Compound & Symmetry & Case & Functional & Remark & Formation energy [eV per atom] \\
\hline
TaAg$_{5}$ & C2/m & - & r²SCAN+rVV10 & - & 0.23 \\
Ti$_{3}$VC$_{2}$P$_{2}$ & P-3m1 & - & r²SCAN+rVV10 & doubtful: it includes the strain energy of another functional's geometry & -1.10 \\
YCoGe$_{2}$ & Cmcm & - & GGA-PBEsol & - & -0.72 \\
AgScSiSe$_{4}$ & I-4 & - & GGA-PBEsol & - & -0.69 \\
ScAgNiGa & F-43m & - & PET-OMat-S (machine-learned potential) & - & -0.36 \\
Bi$_{2}$AsS$_{2}$ & C2/m & - & LAK & - & -0.28 \\
Ca$_{3}$Ga$_{4}$Pb$_{2}$ & C2/m & - & PET-OMat-S (machine-learned potential) & - & -0.38 \\
Ag$_{3}$Pd$_{5}$ & C2/m & C2/m site ordering, fraction of unlike pairs = 54% & HSE & doubtful: it includes the strain energy of another functional's geometry & -0.08 \\
Sn$_{4}$CdTe$_{5}$ & P-6m2 & - & GGA-PBEsol & - & -0.14 \\
C$_{5}$FeSe$_{5}$ & C2/c & - & r²SCAN+rVV10 & - & 1.01 \\
AuIn$_{2}$AsS$_{2}$ & I-4m2 & - & GGA-PBEsol & - & -0.23 \\
Cu$_{5}$Co$_{7}$ & P3m1 & - & GGA-PBEsol & - & 0.08 \\
GaInPAs & I-4m2 & - & MACE-MPA-0 (machine-learned potential) & - & -0.29 \\
Sc$_{6}$Bi$_{2}$SbSe$_{3}$ & C2/m & - & PET-OMat-S (machine-learned potential) & - & -1.14 \\
Cs$_{2}$Sc$_{2}$Bi$_{2}$S & I4/mmm & - & PET-MAD-S 1.6 (machine-learned potential) & - & -1.17 \\
SrSnS$_{2}$ & Amm2 & - & r²SCAN & - & -1.46 \\